Calculated properties

Calculations on gaseous GaMe2(OMe) with PBE0-D3(BJ) yield an electric dipole moment of 1.65 D, a highest occupied molecular orbital eigenvalue, ε_HOMO of -7.46 eV, a calculated E_gap (HOMO-LUMO) of 7.05 eV, a zero-point correction of 297.1 kJ/mol, a standard molar entropy at 298 K of 392 J/(mol K) and an ω of the strongest IR band (harmonic) of 1135 cm-1.
Calculations on gaseous BiMe2I with PBE0-D3(BJ) yield an electric dipole moment of 3.36 D, a highest occupied molecular orbital eigenvalue, ε_HOMO of -6.83 eV, a calculated E_gap (HOMO-LUMO) of 5.08 eV, a zero-point correction of 189.8 kJ/mol, a standard molar entropy at 298 K of 390 J/(mol K) and an ω of the strongest IR band (harmonic) of 482 cm-1.
With ωB97X-D3(BJ), we obtain for gaseous Hf(SiH2F)F3 an electric dipole moment of 1.49 D.
Calculations on gaseous Ga(BH4)(Me)2 (from the crystal with space group P212121, 4 formula units per primitive cell) with rev-vdW-DF2 yield an electric dipole moment of 2.72 D, a lowest ω_harm of 43 cm-1, a mean Ga–C bond distance of 1.955 Å and a mean Ga–B bond distance of 2.228 Å.
With scalar-relativistic r2SCAN, we obtain for an isolated neutral F–As atom pair (lowest electronic state found, positive if the As end is positive) a dipole moment at a separation of 0.15 Å of -6.12 D, a dipole moment at a separation of 0.2 Å of -5.54 D, a dipole moment at a separation of 0.25 Å of -3.08 D, a dipole moment at a separation of 0.3 Å of -2.39 D, a dipole moment at a separation of 0.35 Å of -1.31 D and a dipole moment at a separation of 0.4 Å of -0.06 D.
With PBE0-D3(BJ), we obtain for gaseous SnH2(NCMe) (NCMe: acetonitrile) an electric dipole moment of 7.04 D, a highest occupied molecular orbital eigenvalue, ε_HOMO of -5.44 eV, a calculated E_gap (HOMO-LUMO) of 4.61 eV, a zero-point correction of 152.7 kJ/mol, a standard molar entropy at 298 K of 352 J/(mol K) and an ω of the strongest IR band (harmonic) of 1702 cm-1.
Calculations on gaseous SnCpMe3 with PBE0-D3(BJ) yield an electric dipole moment of 1.78 D, a highest occupied molecular orbital eigenvalue, ε_HOMO of -6.08 eV, a calculated E_gap (HOMO-LUMO) of 5.66 eV, a zero-point correction of 501.2 kJ/mol, a standard molar entropy at 298 K of 479 J/(mol K) and an ω of the strongest IR band (harmonic) of 780 cm-1.
With PBE0-D3(BJ), we obtain for gaseous InMe2Et an electric dipole moment of 0.18 D, a highest occupied molecular orbital eigenvalue, ε_HOMO of -6.61 eV, a calculated E_gap (HOMO-LUMO) of 5.73 eV, a zero-point correction of 352.5 kJ/mol, a standard molar entropy at 298 K of 428 J/(mol K) and an ω of the strongest IR band (harmonic) of 732 cm-1.
Calculations on gaseous Rh(acac)(C2H4)2 (from the crystal with space group Pnma, 4 formula units per primitive cell) with rev-vdW-DF2 yield an electric dipole moment of 2.07 D, a lowest ω_harm of 44 cm-1, a mean Rh–O bond distance of 2.040 Å and a mean Rh–C bond distance of 2.115 Å.
Calculations on an isolated neutral Ba–W atom pair (lowest electronic state found, positive if the W end is positive) with scalar-relativistic r2SCAN yield a dipole moment at a separation of 0.9 Å of -5.81 D, a dipole moment at a separation of 1 Å of -4.65 D, a dipole moment at a separation of 1.1 Å of -3.22 D, a dipole moment at a separation of 1.2 Å of -1.68 D, a dipole moment at a separation of 1.3 Å of -1.08 D and a dipole moment at a separation of 1.4 Å of -1.25 D.
With scalar-relativistic r2SCAN, we obtain for an isolated neutral P–Ar atom pair (lowest electronic state found, positive if the Ar end is positive) a dipole moment at a separation of 0.45 Å of 0.70 D, a dipole moment at a separation of 0.5 Å of 0.73 D, a dipole moment at a separation of 0.6 Å of 1.01 D, a dipole moment at a separation of 0.7 Å of 1.31 D, a dipole moment at a separation of 0.8 Å of 3.19 D and a dipole moment at a separation of 0.9 Å of 2.74 D.
With ωB97X-D3(BJ), we obtain for gaseous RhH2(OH)(CO)3 (remark: a species has a lower, rearranged form) an electric dipole moment of 2.64 D.
With PBE0-D3(BJ), we obtain for gaseous SnCl2(NHMe2) an electric dipole moment of 5.95 D, a highest occupied molecular orbital eigenvalue, ε_HOMO of -7.05 eV, a calculated E_gap (HOMO-LUMO) of 5.85 eV, a zero-point correction of 256.4 kJ/mol, a standard molar entropy at 298 K of 413 J/(mol K) and an ω of the strongest IR band (harmonic) of 304 cm-1.
Calculations on gaseous W(PF3)2 (name: bis(trifluorophosphine)tungsten) with ωB97M-V without VV10//ωB97X-D3(BJ) yield an electric dipole moment of 5.60 D.
Calculations on gaseous Ba(OtBu)2 with PBE0-D3(BJ) yield an electric dipole moment of 5.60 D, a highest occupied molecular orbital eigenvalue, ε_HOMO of -6.25 eV, a calculated E_gap (HOMO-LUMO) of 5.10 eV, a zero-point correction of 651.4 kJ/mol, a standard molar entropy at 298 K of 551 J/(mol K) and an ω of the strongest IR band (harmonic) of 3117 cm-1.
With ωB97M-V without VV10//ωB97X-D3(BJ), we obtain for gaseous Ni(CO)2(NMe3) (name: dicarbonyl(trimethylamine)nickel) an electric dipole moment of 5.15 D.
With scalar-relativistic r2SCAN, we obtain for an isolated neutral Ag–Cd atom pair (lowest electronic state found, positive if the Cd end is positive) a dipole moment at a separation of 1.4 Å of 0.46 D, a dipole moment at a separation of 1.5 Å of 0.49 D, a dipole moment at a separation of 1.6 Å of 0.49 D, a dipole moment at a separation of 1.8 Å of 0.48 D, a dipole moment at a separation of 2 Å of 0.47 D and a dipole moment at a separation of 2.2 Å of 0.49 D.
Calculations on an isolated pair of neutral Ga and Sn atoms (lowest electronic state found, positive if the Sn end is positive) with scalar-relativistic r2SCAN yield a dipole moment at a separation of 0.3 Å of -1.16 D, a dipole moment at a separation of 0.35 Å of -1.23 D, a dipole moment at a separation of 0.4 Å of -1.91 D, a dipole moment at a separation of 0.45 Å of -0.31 D, a dipole moment at a separation of 0.5 Å of -1.75 D and a dipole moment at a separation of 0.6 Å of -2.46 D.
Calculations on gaseous Al2(C7H10NO)2(Me)4 (C7H10NO has SMILES [O-]N=C1CC2CCC1C2) (from the crystal with space group C2/c, 2 formula units per primitive cell) with rev-vdW-DF2 yield an electric dipole moment of 0.00 D, a mean Al–O bond distance of 1.821 Å, a mean Al–N bond distance of 1.988 Å and a mean Al–C bond distance of 1.972 Å.
With ωB97M-V without VV10//ωB97X-D3(BJ), we obtain for gaseous AlCl(NMe2)2 (name: chlorobis(dimethylamido)aluminium) an electric dipole moment of 2.12 D.
Calculations on gaseous ZrI2 (name: zirconium diiodide) with ωB97M-V without VV10//ωB97X-D3(BJ) yield an electric dipole moment of 1.31 D.
Calculations on an isolated neutral Mo–Re atom pair (lowest electronic state found, positive if the Re end is positive) with scalar-relativistic r2SCAN yield a dipole moment at a separation of 0.35 Å of -0.41 D, a dipole moment at a separation of 0.4 Å of -1.34 D, a dipole moment at a separation of 0.45 Å of 0.30 D, a dipole moment at a separation of 0.5 Å of -0.25 D, a dipole moment at a separation of 0.6 Å of -3.50 D and a dipole moment at a separation of 0.7 Å of -4.29 D.
Calculations on gaseous Si(NMe2)2 (name: bis(dimethylamido)silicon) with ωB97M-V without VV10//ωB97X-D3(BJ) yield an electric dipole moment of 1.83 D.
With ωB97X-D3(BJ), we obtain for gaseous SiH2BrSiBr3 an electric dipole moment of 1.17 D.
With PBE0-D3(BJ), we obtain for gaseous HfCl3(NEtMe) an electric dipole moment of 3.49 D, a highest occupied molecular orbital eigenvalue, ε_HOMO of -7.28 eV, a calculated E_gap (HOMO-LUMO) of 5.90 eV, a zero-point correction of 298.4 kJ/mol, a standard molar entropy at 298 K of 480 J/(mol K) and an ω of the strongest IR band (harmonic) of 383 cm-1.
With ωB97M-V without VV10//ωB97X-D3(BJ), we obtain for gaseous WHF5 (name: pentafluorohydridotungsten) an electric dipole moment of 0.73 D.
Calculations on an isolated neutral O–Bi atom pair (lowest electronic state found, positive if the Bi end is positive) with scalar-relativistic r2SCAN yield a dipole moment at a separation of 0.2 Å of 0.86 D, a dipole moment at a separation of 0.25 Å of 0.62 D, a dipole moment at a separation of 0.3 Å of 0.60 D, a dipole moment at a separation of 0.35 Å of 0.64 D, a dipole moment at a separation of 0.4 Å of 0.39 D and a dipole moment at a separation of 0.45 Å of 1.00 D.
Calculations on an isolated neutral O–Ca atom pair (lowest electronic state found, positive if the Ca end is positive) with scalar-relativistic r2SCAN yield a dipole moment at a separation of 0.8 Å of -0.11 D, a dipole moment at a separation of 0.9 Å of 0.49 D, a dipole moment at a separation of 1 Å of 0.91 D, a dipole moment at a separation of 1.1 Å of 1.28 D, a dipole moment at a separation of 1.2 Å of 1.99 D and a dipole moment at a separation of 1.3 Å of 3.25 D.
With scalar-relativistic r2SCAN, we obtain for an isolated pair of neutral Nb and Pd atoms (lowest electronic state found, positive if the Pd end is positive) a dipole moment at a separation of 2.2 Å of -2.23 D.
With scalar-relativistic r2SCAN, we obtain for an isolated neutral Al–Ti atom pair (lowest electronic state found, positive if the Ti end is positive) a dipole moment at a separation of 1 Å of 2.19 D, a dipole moment at a separation of 1.1 Å of 3.24 D, a dipole moment at a separation of 1.2 Å of 3.55 D, a dipole moment at a separation of 1.3 Å of 3.89 D, a dipole moment at a separation of 1.4 Å of 4.18 D and a dipole moment at a separation of 1.5 Å of 1.69 D.
Calculations on an isolated pair of neutral Ar and Br atoms (lowest electronic state found, positive if the Br end is positive) with scalar-relativistic r2SCAN yield a dipole moment at a separation of 0.2 Å of -0.96 D, a dipole moment at a separation of 0.25 Å of -1.37 D, a dipole moment at a separation of 0.3 Å of -2.77 D, a dipole moment at a separation of 0.35 Å of -3.23 D, a dipole moment at a separation of 0.4 Å of -3.45 D and a dipole moment at a separation of 0.45 Å of -3.85 D.
Calculations on an isolated neutral Mn–Kr atom pair (lowest electronic state found, positive if the Kr end is positive) with scalar-relativistic r2SCAN yield a dipole moment at a separation of 0.6 Å of 2.70 D, a dipole moment at a separation of 0.7 Å of 1.85 D, a dipole moment at a separation of 0.8 Å of 0.63 D, a dipole moment at a separation of 0.9 Å of 0.17 D, a dipole moment at a separation of 1 Å of 0.57 D and a dipole moment at a separation of 1.1 Å of -0.38 D.